First-principles data

Formula	Space group	System	Functional	Remark	Result
H-terminated Si0.5Ge0.5(100)-(2×1) with one H per dimer atom	-	etch step (*Ge)(*GeH)(*Si)Si(OH) + H2O(g) → (*Ge)(*Si)Si(OH)2 + *GeH2 (H2O breaking the Si-Ge dimer bond), at the Si that starts bonded to O at 1.66, Si at 2.36, Ge at 2.40 and Ge at 2.46 Å, whose 2.46 Å bond breaks, 1.22 nm² cell	transition-state theory on HSE06-D3(BJ)//r2SCAN+rVV10	r2SCAN+rVV10 missed its lab check on barriers; one random arrangement of the alloy	log10 of the elementary-step rate per free surface site in s⁻¹ from the gas at p = 1 Torr and T = 25 °C -11.5; log10 of the elementary-step rate per free surface site in s⁻¹ from the gas at p = 1 Torr and T = 250 °C -5.4; log10 of the elementary-step rate per free surface site in s⁻¹ from the gas at p = 1 Torr and T = 600 °C -2.1; log10 of the elementary-step rate constant in s⁻¹ from the adsorbed state at T = 25 °C -8.2; log10 of the elementary-step rate constant in s⁻¹ from the adsorbed state at T = 250 °C 0.5; log10 of the elementary-step rate constant in s⁻¹ from the adsorbed state at T = 600 °C 5.2
Si2N2O	Cmc21	O on N's site next to interstitial H, charge -1, spin 1/2, about C1 symmetry, nucleus: O with 2 Si at 1.66 to 1.76 Å, 1.76 Å from the atom with the most spin	DD-PBE0 on HSE06 geometries	this charge is never the stable one	isotropic hyperfine interaction with the oxygen-17 nucleus -94.4 MHz; anisotropic ¹⁷O hyperfine coupling constant b (A∥ = a + 2b) -33.6 MHz; CQ(¹⁷O) 3.53 MHz; Voronoi spin population of the atom 0.192 electrons
non-crystalline In–Ga–Zn oxide with [In]:[Ga]:[Zn] = 3:1:2	-	Ga atom (neighbours O at 1.84, 1.85 and 1.89 Å; H at 1.55 Å; nearest metal Ga at 3.00 Å; 1.55 Å from the defect) at an O vacancy holding one H (charge -1; as H on metal; the missing O was bonded to 2 In and 1 Ga; nearest metals Ga at 1.8 Å, In at 2.2 Å, In at 2.4 Å, Ga at 3.4 Å and Zn at 3.5 Å)	HSE06 ΔSCF on r2SCAN geometries	not checked against measurements; a learned potential made the glass; it may ionize in a larger cell; metals trap two of the electrons, and in HSE06 such forms are almost never as stable as charge +1; without the cell's charged background, about 0.2 eV higher per unit of positive charge	Ga 2p chemical shift in binding energy, referenced to the average of all Ga sites in the defect-free film -0.15 eV
cubic BAs	F-43m	P on B's site, charge +1, 1 unpaired electron, no free-carrier scattering, 1e20 defects/cm³	PBEsol (partly with r2SCAN force constants) + T-matrix and Boltzmann transport	the same calculation in r2SCAN missed its lab check on dopants that give free carriers; leaves out scattering by the defect's spin or reorientation; rough, as its electronic state depends on the k-points	relative lowering of the 300 K lattice thermal conductivity 89 %; added lattice thermal resistivity Δ(1/κL) at 300 K 6.5 m K/kW
non-crystalline In–Ga–Zn oxide with [In]:[Ga]:[Zn] = 2:3:1	-	O atom (bonded to 2 Ga and 1 Zn; 2.45 Å from the defect) at an O vacancy holding two H (charge +2; as one H on metal and a hydroxyl; the missing O was bonded to 1 In and 2 Ga; nearest metals Ga at 2.0 Å, In at 2.0 Å, Ga at 2.5 Å, Zn at 3.5 Å and Ga at 3.5 Å)	DFT (r2SCAN)	such values missed their lab check; a learned potential made the glass	C_Q (e²qQ/h) of ¹⁷O 5.19 MHz; EFG asymmetry parameter η 0.40
Al on Pt's site in a stack of amorphous HfO2 between Pt(111) electrodes	-	in the electrode's outer plane at interface 1, at a site bonded to 1 O + 9 Pt, 9.9×10¹³ per cm²	DFT (PBEsol)	one site in one model; only its sign was checked against measurements	change in n-type Schottky barrier height, ΔSBH_n (positive with rising EWF) -0.04 eV
monoclinic hafnium(IV) oxide	P2_1/c	oxygen vacancy adjacent to a substitutional tin impurity at the hafnium site (VO–SnHf), on the O site with 3 Hf neighbours at a mean 2.08 Å, net spin 0 μB at charge +2 and 1 μB at charge +1, in a metastable form at charge +2	DFT (r2SCAN)	one charge is never the lowest (negative U); such barriers missed their lab check, and real ones can be far lower	classical electron trapping barrier from configuration-coordinate potential energy curves, defect charge +2 before capture 0.19 eV; Marcus barrier height for electron trapping at the defect with charge +2 0.14 eV
pristine Ru(0001)	-	N atom (in CH3N; bonded to C, and to 3 Ru of the surface) of the adsorbed product of the step NMe2* → NMe* + CH3* (earlier: NMe2 is adsorbed alone), coverage 0.99 per nm²	RPBE ΔSCF on r2SCAN+rVV10 geometries	its lab check passed, but had no case like this; the product may have lower forms	N 1s binding energy (referenced to the Fermi level, calibrated to one measured line) 397.86 eV
the reaction NO* → N* + O* on Si-terminated Mo3Si(110)	-	-	rev-vdW-DF2	this method missed its lab check; the saddle has no imaginary mode on a rigid slab	forward barrier Ea,fwd, referenced to the adsorbed reactant 0.28 eV
elemental silicon (Si)	P6_3/mmc	slip by 1/3[-1-123] on the (11-22) plane, between atomic planes 1.23 Å apart	LDA on r2SCAN geometries	not checked against measurements	unstable stacking-fault energy, relaxed only along the normal 2344 mJ/m²
dissociative electron attachment to gas-phase CH2=NH forming HCNH⁻ + H	-	parent molecule: methanimine	ωB97M-V//ωB97X-D3(BJ)	not checked against measurements	thermochemical threshold at 0 K 3.63 eV
reaction Ti(N(CH3)2)2Cl2* → Ti(N(CH3)2)Cl2* + N(CH3)2* on Al-terminated Al3Ti(110)	-	-	RPBE//rev-vdW-DF2	this method puts whole depositions too far uphill	energy change of the surface reaction, each species adsorbed on its own -0.45 eV
an As dangling bond (backed by one As, one Ga and one In) near the interface of Al2O3 on As-terminated In0.5Ga0.5As(001)	-	1.4 Å into the In0.5Ga0.5As from interface 2, the lower As-terminated (001) face of In0.5Ga0.5As against Al2O3, total charge 0, reaction: As• + NH3 → As-NH2 + H	r2SCAN+rVV10	one path at one site in one model; the bonds that change differ from those named; the released atom ends up bonded, not free; not checked against measurements	ΔEIS vs. DB⁰ + NH3(g) -1.23 eV; ETS − E(DB⁰) − E(NH3, gas) -0.30 eV
non-crystalline InGaZnO4 formed by cooling at 3 kelvin per picosecond	-	Ga atom (bonded to 4 O; 2.76 Å from the defect) at an O vacancy holding two H (charge 0; as two H on metals; the missing O was bonded to 1 In, 1 Ga and 1 Zn; nearest metals Zn at 2.1 Å, In at 2.1 Å, Zn at 2.7 Å, Ga at 3.0 Å and Ga at 3.1 Å)	LAK on r2SCAN geometries	such values missed their lab check; a learned potential made the glass	nuclear quadrupole coupling constant C_Q of ⁷¹Ga 28.5 MHz
gas-phase protolysis Rh(acac)3 + CH3OH → Rh(CH3O)(acac)2 + Hacac	-	Hacac: acetylacetone (enol), acac: acetylacetonate	transition-state theory with Eckart tunneling on r2SCAN-D4//ωB97X-D3(BJ)	the same calculation in ωB97M-V missed its lab check on rates; in ωB97M-V at 300 °C it's limited by the products' separation, so only an upper bound; a second search found a slower path, over a saddle	log10 k at 100 °C (high-pressure limit, k in cm³ molecule⁻¹ s⁻¹) -28.1; log10 k at 200 °C (high-pressure limit, k in cm³ molecule⁻¹ s⁻¹) -23.6; log10 k at 300 °C (high-pressure limit, k in cm³ molecule⁻¹ s⁻¹) -20.7; log10 k at 400 °C (high-pressure limit, k in cm³ molecule⁻¹ s⁻¹) -19.2
reaction Mo((CH3)3CN)2(N(CH3)2)2* → Mo((CH3)3CN)2(N(CH3)2)* + N(CH3)2* on Mo(110) precovered with 3.4 N(CH3)2 per nm²	-	1.75 nm² cell	RPBE//rev-vdW-DF2	it binds differently on the clean surface	change in apparent activation energy relative to the clean surface, both measured from the gas phase 5.99 eV
180° domain wall parallel to (21-30) in AlP (wurtzite, P6_3mc)	-	an IDB* with a kink every 2½ cells, whose step moves those kinks	HSE06 on r2SCAN+rVV10 geometries	not checked against measurements; small changes of the gap are unreliable	theoretical band-gap energy (of a single domain, on the supercell's k-mesh) 2.7 eV; theoretical band-gap energy (with the walls, on the supercell's k-mesh) 2.7 eV; valence-band edge shift with respect to the single domain 0.01 eV; conduction band edge relative to a single domain's 0.00 eV
gaseous MoO2(acac)	-	name: (acetylacetonato)dioxomolybdenum	ωB97M-V//ωB97X-D3(BJ)	a ground state's spin is unsure	C 2p weight in the excess-electron MO of the relaxed anion 64 %; O 2p weight in the excess-electron MO of the relaxed anion 21 %; H 1s weight in the excess-electron MO of the relaxed anion 8 %; root-mean-square radius of the excess electron's orbital at the optimized anion geometry 2.1 Å
amorphous Ga-Zn-O with Ga:Zn = 5:1	-	O atom (bonded to 3 Ga; 3.37 Å from the defect) at an O vacancy holding two H (charge 0; as two H on metals; the missing O was bonded to 2 Ga and 2 Zn; nearest metals Zn at 1.8 Å, Ga at 2.0 Å, Ga at 2.1 Å, Zn at 2.3 Å and Ga at 3.3 Å)	LAK on r2SCAN geometries	such values missed their lab check; a learned potential made the glass	C_Q (e²qQ/h) of ¹⁷O 5.44 MHz
Si-F cleavage reaction between the OH⁻ anion and halogen-etched silicon in aqueous media (cluster model: SiH2(SiH3)-F)	-	3 further explicit waters, etchant at 1 mol/L, associative path	r2SCAN-D4/SMD//B3LYP-D4	this method missed its lab check; no saddle was found, so a constrained structure stands in for it; in ωB97M-V/SMD it lies below a neighboring minimum, so is no barrier from that side	relative Gibbs energy of TS1 (Si-O bond forming and H transfer, 25 °C, separated reactants taken as zero) 31.4 kJ mol⁻¹
gas-phase dissociative ionization e⁻ + Pt(CO)2(NCMe) → Pt(CO)2⁺ + MeCN + 2 e⁻	-	NCMe: acetonitrile	PBE0-D3(BJ)//ωB97X-D3(BJ)	not checked against measurements	thermochemical threshold at 0 K 9.46 eV
gas-phase reaction Al(iPr-amd)Cl2 → Al(CH3)Cl2 + CH3CH(CH3)NCNCH(CH3)CH3	-	iPr-amd: N,N'-diisopropylacetamidinate	ωB97M(2)//PBE0-D3(BJ)	the same calculation in ωB97M-V missed its lab check on main-group barriers; the saddle lies below the separated products; a bond opens before this saddle, over an unknown barrier	one-step enthalpy of activation, 298 K 256.0 kJ mol⁻¹
alpha-aluminum(III) oxide	-	substitutional arsenic impurity at the aluminum site (AsAl), charge -3, spin 1/2, about C1 symmetry, nucleus: Al with 6 O at 1.85 to 2.02 Å, 2.67 Å from the atom with the most spin	r2SCAN on HSE06 geometries	this charge is never the stable one; the isotropic part lacks core polarization	isotropic ²⁷Al HFCC 20.2 MHz; axial hyperfine coupling constant b of ²⁷Al with A∥ = a + 2b 5.04 MHz
aqueous Ge-O scission with the HF/H3O⁺ pair as the etchant (Ge(OH)F2-OGe(OH)3 cluster for GeO2)	-	3 further explicit waters, etchant at 1 mol/L, its parts already together, associative path	ωB97M-V/SMD//B3LYP-D4	this method missed its lab check; in ωB97M-V/SMD it lies below a neighboring minimum, so is no barrier from that side	relative Gibbs energy of TS1 (Ge-F bond forming and H transfer, 25 °C, separated reactants taken as zero) 24.4 kJ mol⁻¹; free energy of the H-transfer transition state TS3 relative to the isolated reactants at 25 °C -22.1 kJ mol⁻¹